DFT results

With DFT (r2SCAN), we obtain for an O atom (bonded to 4 Zn; 2.59 Å from the defect) at an O vacancy holding two H (charge 0; as two H on metals; the missing O was bonded to 2 In and 2 Zn; nearest metals Zn at 2.1 Å, Zn at 2.1 Å, In at 2.2 Å, In at 2.8 Å and Zn at 3.2 Å) in amorphous In-Zn oxide (In:Zn = 1:5) (remark: not checked against measurements; a learned potential made the glass; with the core hole its sign may differ) an O 1s XPS binding energy shift (initial-state approximation) referenced to the mean of all O sites in the defect-free film of -0.03 eV and a change in the atom's initial-state O 1s binding energy on introducing the defect of 0.30 eV.

Calculations on an O atom (of a hydroxyl; neighbours In at 2.23 Å (which has 5 O), In at 2.23 Å (5 O), In at 2.27 Å (6 O); H at 0.988 Å; 0.99 Å from the defect) at interstitial H (charge +1; as a hydroxyl; nearest metals In at 2.6 Å, In at 2.8 Å, In at 2.9 Å, In at 2.9 Å and In at 3.1 Å) in amorphous In-Zn oxide (In:Zn = 5:1) with DFT (r2SCAN) (remark: not checked against measurements; a learned potential made the glass; without the cell's charged background, about 0.2 eV higher per unit of positive charge; with the core hole its sign may differ) yield an O 1s XPS binding energy shift (initial-state approximation) referenced to the mean of all O sites in the defect-free film of 1.20 eV and a change in the atom's initial-state O 1s binding energy on introducing the defect of 1.33 eV.

Calculations on an O atom (bonded to 2 In and 1 Ga; 2.56 Å from the defect) at interstitial H (charge -1; as H on metal; nearest metals In at 1.8 Å, In at 2.0 Å, Ga at 2.9 Å, In at 3.1 Å and In at 3.3 Å) in non-crystalline In-Ga oxide of metal composition In:Ga = 3:1 with DFT (r2SCAN) (remark: not checked against measurements; a learned potential made the glass; usually not the lowest form at this charge; without the cell's charged background, about 0.2 eV higher per unit of positive charge; with the core hole its sign may differ) yield an O 1s XPS binding energy shift (initial-state approximation) referenced to the mean of all O sites in the defect-free film of -0.15 eV and a change in the atom's initial-state O 1s binding energy on introducing the defect of -0.35 eV.

With DFT (r2SCAN), we obtain for an O atom (bonded to 3 Ga; 3.95 Å from the defect) at interstitial H (charge +1; as a hydroxyl; nearest metals Ga at 2.4 Å, In at 2.6 Å, In at 2.7 Å, In at 3.0 Å and Ga at 3.1 Å) in non-crystalline In-Ga oxide of metal composition In:Ga = 1:2 (remark: not checked against measurements; a learned potential made the glass; without the cell's charged background, about 0.2 eV higher per unit of positive charge; with the core hole its sign may differ) an O 1s XPS binding energy shift (initial-state approximation) referenced to the mean of all O sites in the defect-free film of 0.48 eV and a change in the atom's initial-state O 1s binding energy on introducing the defect of 0.08 eV.